P21/c Hf0.5Zr0.5O2 with 37.5% of the cations replaced by Sn, 0 GPa, Sn12Hf10Zr10O64 quasirandom supercell, single configuration; LDA (remark: not checked against measurements; the monoclinic phase is strongly distorted); mean optical permittivity: 4.98
diamond cubic Si [Fd-3m], Ta on Si's site, neutral, 1 unpaired electron; HSE06 (remark: rough, as its electronic state depends on the k-points); on-site force constant of Ta (softest direction): 14.5 eV/Å²; on-site force constant of Ta (intermediate direction): 14.7 eV/Å²; on-site force constant of Ta (stiffest direction): 15.1 eV/Å²
HfZrO4 [Pc], point defect F_O, alloy with ordered site occupancies, energetically preferred defect structure taken separately for each charge; HSE06 (remark: the supercell may bias an open shell's anisotropy; it may have changed its form; not checked against measurements); transition level above the valence band top at +2% biaxial strain in the (001) plane (0/-1): 5.301 eV
Ge, point defect O_Ge, most favourable atomic arrangement for each defect charge; DD-r2SCAN; lowest principal value of the elastic dipole (positive if it expands the crystal) (charge -1, Fermi level at the valence band top): -12.7 eV; middle principal value of the elastic dipole (positive if it expands the crystal) (charge -1, Fermi level at the valence band top): -5.1 eV; highest principal value of the elastic dipole (positive if it expands the crystal) (charge -1, Fermi level at the valence band top): 3.0 eV
CH2CHCH2 on Si-terminated CoSi2(111) with 16.1 preadsorbed Si atoms per nm², slab cell with a surface area of 1.12 nm²; rev-vdW-DF2; shortest bond from adsorbate C to surface Si: 1.94 Å; C-H bond length within the adsorbate: 1.10 Å; C-C bond length within the adsorbate: 1.55 Å
polar orthorhombic (Pca21) ZrO2 with Gd on 3.12% of the cation sites, Sc on 3.12% of the cation sites and compensating vacancies on 1.56% of the O sites, stress-free, one quasi-random Zr30GdScO63 cell; HSE06; mean static permittivity (at fixed strain): 24.7; static permittivity along the long axis a (at fixed strain): 20.8; static permittivity along b (at fixed strain): 26.2; static permittivity along the polar axis c (at fixed strain): 27.1
GaN/SiO2 heterostructure formed on the polar surfaces of GaN, Ga atom (bonded to 1 H at 1.54 Å and 3 O at 1.81 to 1.87 Å; bonded to the added H; 2.8 Å into the amorphous SiO2 from the interface at the N face (000-1) of GaN) at interstitial H (charge -1; 4.0 Å into the amorphous SiO2 from the interface at the N face (000-1) of GaN) in a stack; r2SCAN ΔSCF on HSE06 geometries (remark: atoms' shifts narrowly missed their lab check; one small model of the interface; atoms move off their sites); core-level Ga 2p binding-energy shift (relative to the same atom without the defect): -0.98 eV
GaAs, (H_i + Va_As) complex, charge +1, spin 1/2, about Cs symmetry, nucleus: Ga with 1 H at 1.60 Å and 3 As at 2.45 to 2.46 Å, 3.94 Å from the atom with the most spin; PBEsol on HSE06 geometries (remark: this charge is never the stable one; the isotropic part lacks core polarization); isotropic ⁶⁹Ga hyperfine coupling a: 421 MHz; axial ⁶⁹Ga hyperfine coupling b (A∥ = a + 2b): 10.9 MHz
a-InGaZnO4 (cooling rate 270 K/ps), O atom (bonded to 4 Zn; 2.75 Å from the defect) at an O vacancy holding one H (charge +1; as H on metal; the missing O was bonded to 1 In, 1 Ga and 2 Zn; nearest metals Ga at 1.9 Å, Zn at 2.0 Å, In at 2.1 Å, Zn at 2.6 Å and Ga at 3.5 Å); r2SCAN (remark: not checked against measurements; a learned potential made the glass; without the cell's charged background, about 0.2 eV higher per unit of positive charge; with the core hole its sign may differ); initial-state O 1s binding-energy shift (relative to its element's mean in the defect-free film): -0.30 eV; initial-state O 1s binding-energy shift (relative to the same atom without the defect): -0.02 eV
gaseous Zn(NMe2)2, name: bis(dimethylamido)zinc; r2SCAN-D4//ωB97X-D3(BJ) (remark: not checked against measurements; the ion is at best metastable); adiabatic electron affinity: 0.14 eV; anion vertical detachment energy: 1.16 eV
Ti impurity in the Σ = 7 (0001) twist grain boundary of hcp ruthenium, segregant areal density 0.75 nm^-2; RPBE (remark: the same calculation in r2SCAN missed its lab check); segregation energy from its most stable site in bulk Ru (negative if bound) (most stable site): -0.34 eV
SiN:H (amorphous, H content 20 at.%, model Si44N62H26), reaction Si-N + H2S → Si-SH + H-N of one molecule with one Si-N bond, at one 1.79 Å bond picked for a low transition state, for a low product and as typical, with the attacked Si bonded to 1 H and 3 N, and the leaving N to 1 H and 2 Si at angles of 109° and 136° to the bond; r2SCAN+rVV10 (remark: the glass is a bond-switching model); computed gap of the cell at Γ (before the molecule comes): 4.42 eV; computed gap of the cell at Γ (with the molecule beside it, before it reacts): 4.32 eV; computed gap of the cell at Γ (at the transition state): 4.21 eV; computed gap of the cell at Γ (in the product): 4.31 eV
Bi(0001) slab [R-3m], A7 structure, 16.6 Å slab, relaxed in the 1×1 cell, cut between atomic planes 2.53 Å apart, for the outermost Bi atom; r2SCAN; outward displacement from the bulk site: 0.03 Å; lateral displacement from the bulk site: 0.00 Å; Bader charge: -0.02 e; shortest Bi-Bi distance: 3.071 Å
the gas-phase dissociative electron attachment e⁻ + benzotriazole → C6H4N3⁻ (SMILES c1ccc2c(c1)[N]N=N2) + H; PBE0-D3(BJ)//ωB97X-D3(BJ) (remark: not checked against measurements); thermochemical threshold energy at 0 K: 0.96 eV
Ir(111), with a quarter layer of O in fcc hollows (2×2), surface O atom (bonded to Ir, and to C of the adsorbate; 0.9 Å above the adsorbate-free surface's top heavy atom) beside reacted hexafluorobutadiene (split into F (on Ir) and C4F5 (on Ir and O)), coverage 0.98 per nm²; r2SCAN ΔSCF on r2SCAN+rVV10 geometries (remark: its lab check passed, but had no case like this; other products may be lower); core-level O 1s binding energy (from the Fermi level, calibrated to one measured line): 531.78 eV
Si vacancy near the pseudomorphic Si0.75Ge0.25/Si(001) interface, 0.7 Å deep in Si0.75Ge0.25 from interface 1, site coordinated by 1 Ge and 3 Si; HSE06 (remark: one site in one model; this method missed its lab check); effective correlation energy U (charge +1): 0.08 eV; effective correlation energy U (charge 0): 0.61 eV; effective correlation energy U (charge -1): 0.21 eV
substitutional N on the O site in amorphous In-Zn-O (In:Zn = 1:1), O position, pre-defect bond distances (Å): 1.95 (Zn), 2.07 (In), 2.08 (Zn), 2.14 (In); HISS (remark: a learned potential made the glass; not checked against measurements, and a related check on crystals missed; one site in one model); transition level below conduction band (+1/-1): 1.52 eV; transition level above valence band (+1/-1): 1.31 eV
hydroxylated (0001) surface of α-quartz SiO2 with 9.7 geminal Si-OH groups per nm², etch step (*O)2SiF(OH) + HF(g) + NH3(g) → (*O)2SiF2 + H2O(g) + NH3(g) (HF replacing OH, with NH3 as the proton's relay), A_cell = 1.44 nm²; RPBE//r2SCAN+rVV10 (remark: r2SCAN+rVV10 missed its lab check on barriers; a higher saddle may lie on the way; the saddle covers only a later part of the step; the saddle covers only part of the step; the saddle may be that of another motion); reverse barrier (from an intermediate): 0.25 eV
gas-phase dissociative ionization e⁻ + SnCl3(OPh) → SnCl3⁺ + OPh + 2 e⁻; B2GP-PLYP-D3(BJ)//ωB97X-D3(BJ) (remark: not checked against measurements; spin-contaminated); thermochemical threshold energy at 0 K: 11.24 eV
wurtzite GaN alloyed with Lu at 33.3% of the cation sites, (0001) thin film under -3% biaxial strain, one quasirandom Ga32Lu16N48 supercell; PBEsol (remark: the same calculation in r2SCAN+rVV10 missed its lab check); optical permittivity perpendicular to c: 6.28; optical permittivity along c: 6.46
a-Si2N2O, reaction Si-O + H2 → Si-H + H-O of one molecule with one Si-O bond, 3-bond average, typical sites; PBE0-D3(BJ) on r2SCAN+rVV10 geometries (remark: the same calculation in r2SCAN+rVV10 missed its lab check on reaction energies; a learned potential made the glass; at some sites the attacked bond doesn't fully break); reaction energy (from the free gas and the empty glass, negative if favourable): 1.91 eV
the gas-phase reaction ScCl2(NHMe) → ScCl2 + NHMe; ωB97M(2)//PBE0-D3(BJ) (remark: not checked against measurements); bond dissociation enthalpy at 298 K: 398.3 kJ/mol
amorphous In-Ga-Zn oxide (In:Ga:Zn = 5:1:3), O atom (bonded to 2 In and 2 Zn; 3.11 Å from the defect) at an O vacancy holding two H (charge 0; as two H on metals; the missing O was bonded to 3 In and 1 Zn; nearest metals In at 2.0 Å, In at 2.5 Å, Zn at 2.5 Å, In at 2.7 Å and In at 2.8 Å); LAK on r2SCAN geometries (remark: such values missed their lab check; a learned potential made the glass; includes a lasting rearrangement of the glass); quadrupole coupling C_Q of ¹⁷O: 2.60 MHz
CH3CHCH adsorbate on Mo(111); rev-vdW-DF2; net Bader charge on the adsorbate: -0.86 e; work function change on adsorption (one adsorbate per 1.2 nm²): -0.22 eV; highest harmonic wavenumber of the adsorbate: 2978 cm-1
CH3CH2CH2(a) → CH3CH2CH(a) + H(a) on CoSi(100)-Co/Si; rev-vdW-DF2 (remark: this method missed its lab check); activation barrier from the adsorbed reactant: 0.58 eV
aqueous [Mn(C2H2N3)(H2O)5]⁺, octahedral, sextet, ligand bound by 1 ring N; ligand, in any protonation state: 1,2,4-triazole; B3LYP-D4/C-PCM with no outer waters; bond length from Mn to the ligand's ring N: 2.159 Å; shortest bond length from Mn to water: 2.222 Å; longest bond length from Mn to water: 2.268 Å
gas-phase dissociative electron attachment e⁻ + AlH3(NCMe) → AlH3⁻ + MeCN, NCMe: acetonitrile; r2SCAN-D4//ωB97X-D3(BJ) (remark: not checked against measurements); thermochemical threshold energy at 0 K: 0.40 eV
substitutional La_Hf defect at the (010) 180° domain wall of Pca2_1 HfO2, defect at (0, 0, 0) of the nonpolar prototype cell, charge state -1, one per 53 Å² of a Pbca-type wall that reverses the tetragonal pattern and keeps polar-layer registry; r2SCAN on r2SCAN+rVV10 geometries (remark: not checked against measurements; uncorrected for its images' field, which can attract the wall); binding energy to the wall (positive if they attract): 0.082 eV; size of its energy difference between the two domains: 0.000 eV
gas-phase dissociative electron attachment e⁻ + ZnEt2(NH3) → ZnEt(NH3)⁻ (as loosely held pieces) + C2H5; ωB97M-V//ωB97X-D3(BJ) (remark: not checked against measurements); thermochemical threshold energy at 0 K: 2.15 eV
wurtzite ZnO alloyed with Be at 8.33% of the cation sites, (0001) film, -2% biaxial strain, one Zn44Be4O48 SQS, single-domain; LDA (remark: not checked against measurements); elastic constant C11: 235 GPa; elastic constant C12: 147 GPa; elastic constant C13: 134 GPa; elastic constant C33: 292 GPa; elastic constant C44: 38 GPa
cation-codoped polar orthorhombic ZrO2 containing Gd (3.12% of cation sites) and Ta (3.12% of cation sites), 0 GPa, Zr30GdTaO64 quasirandom supercell, single configuration; PBEsol (remark: not checked against measurements); mean optical permittivity: 5.52
reaction Ni(tmeda)Cl2* + Si* → Ni(tmeda)Cl* + SiCl* on Si-terminated NiSi2(111), tmeda: tetramethylethylenediamine; rev-vdW-DF2 (remark: this method puts whole depositions too far uphill); reaction energy (each species adsorbed separately): -1.21 eV